Calculated properties

Q: What does PBE give for BaCoAl8 in Fm-3m?
A: The net magnetic moment μ is 0.00 Bohr magnetons per atom.

Task: estimate the PBE result for lanthanum nickel boride (LaNi4B) in P6/mmm.
Answer: net magnetic moment μ 0.00 Bohr magnetons per atom

Q: What does HSEsol give for sodium mercury antimonide (NaHgSb) in P63/mmc?
A: The net magnetic moment μ is 0.00 Bohr magnetons per atom.

Task: estimate the r2SCAN result for radium silver oxide (Ra2AgO3) in P42/mmc.
Answer: net magnetic moment μ 0.00 Bohr magnetons per atom